{"formula": "monoclinic O2Zr", "sg": "P2_1/c", "case": "(F_{i}–F_{O}) defect complex, charge +1, spin 1/2, on the O site with 3 Zr at a mean 2.09 Å, about C1 symmetry, nucleus: F with 3 Zr at 2.23 to 2.25 Å, 1 F at 2.24 Å and 3 O at 2.44 to 2.54 Å, part of the defect, 3.53 Å from the atom with the most spin", "xc": "HSE", "remark": "in a test radical the isotropic part was over 25% off the all-electron value", "¹⁹F isotropic hyperfine interaction A_iso [MHz]": -2.08, "¹⁹F dipolar hyperfine coupling T (A∥ = A_iso + 2T) [MHz]": 1.95}
{"formula": "corundum (Al2O3)", "case": "(F_{O}–C_{O}) defect complex, charge +1, spin 1, about C1 symmetry, nucleus: F with 2 Al at 1.87 to 1.97 Å, part of the defect, 2.74 Å from the atom with the most spin", "xc": "r2SCAN on HSE06 geometries", "remark": "the ground state is unsure; in a test radical the isotropic part was over 25% off the all-electron value", "¹⁹F isotropic hyperfine interaction A_iso [MHz]": -0.93, "¹⁹F dipolar hyperfine coupling T (A∥ = A_iso + 2T) [MHz]": 5.31}
{"formula": "monoclinic HfO2", "case": "(La_{Hf}–F_{O}) defect complex, charge -1, spin 1/2, on the O site with 3 Hf at a mean 2.08 Å, about C1 symmetry, nucleus: F with 2 Hf at 2.12 to 2.20 Å, 1 La at 2.34 Å and 1 O at 2.42 Å, part of the defect, 2.12 Å from the atom with the most spin", "xc": "r2SCAN on HSE06 geometries", "remark": "this charge is never the stable one; in a test radical the isotropic part was over 25% off the all-electron value", "¹⁹F isotropic hyperfine interaction A_iso [MHz]": 18.5, "¹⁹F dipolar hyperfine coupling T (A∥ = A_iso + 2T) [MHz]": 6.15}
{"formula": "HfO4Zr", "sg": "Pc", "case": "(F_{O}–Al_{Hf}) defect complex, polar orthorhombic phase, Hf and Zr in alternate (001) planes, charge -1, spin 1/2, on the O site with 2 Hf and 1 Zr at a mean 2.11 Å, about C1 symmetry, nucleus: F with 1 Al at 1.93 Å, 1 Hf at 2.40 Å and 1 Zr at 2.56 Å, part of the defect, 2.56 Å from the atom with the most spin", "xc": "PBEsol on HSE06 geometries", "remark": "in a test radical the isotropic part was over 25% off the all-electron value", "¹⁹F isotropic hyperfine interaction A_iso [MHz]": 34.2, "¹⁹F dipolar hyperfine coupling T (A∥ = A_iso + 2T) [MHz]": 2.90}